DFT results

- Al6Ru5 (Immm): r²SCAN ratio of absorption cross-section to particle volume for a small sphere suspended in water at wavelengths of 400 to 700 nm 21 μm²/μm³, ratio of absorption cross-section to particle volume for a small sphere suspended in water at wavelengths of 700 to 1350 nm 6.6 μm²/μm³
- Ra3MnN3 (P63/m): r²SCAN+rVV10 abs(m_spin) on Mn (SOC) 0.97 Bohr magnetons
- BaMgCdBi2 (P3m1): r²SCAN+rVV10 effective mass of conduction electrons within the a–b plane 0.031 m₀, electron effective mass along [001] 0.087 m₀
- Al15Mg2Ba2 (R-3m): r²SCAN reflectivity at 450 nm 77 %, reflectivity at 550 nm 76 %, reflectivity at 633 nm 77 %, reflectivity at 650 nm 77 %
- InAgSc (P-6m2): r²SCAN μ_Sc 0.26 Bohr magnetons
- BiYO4 (I41/a): HSE06 calculated band gap Eg 2.47 eV
- CsMnN3O6 (R3): HSE06 calculated band gap Eg 4.06 eV
- Zn3Ir2NiLa3 (P-62m): r²SCAN La-5d N(EF) per eV per La atom 0.78, La-4f N(EF) per eV per La atom 0.096, Ni-3d N(EF) per eV per Ni atom 0.44, Ir-5d N(EF) per eV per Ir atom 0.28, Zn-3d N(EF) per eV per Zn atom 0.008
- Mn2Fe7 (P-3m1): r²SCAN ratio of absorption cross-section to particle volume for a small sphere suspended in water at wavelengths of 400 to 700 nm 17 μm²/μm³, ratio of absorption cross-section to particle volume for a small sphere suspended in water at wavelengths of 700 to 1350 nm 7.4 μm²/μm³
- LaGaN (Cmcm): r²SCAN DOS at the Fermi level 0.23 per eV per atom
- VNb3Ti (P21/m): r²SCAN magnetic moment 0.00 μB/atom
- Cr2TbKO8 (P212121): r²SCAN electron effective mass 23.00 m₀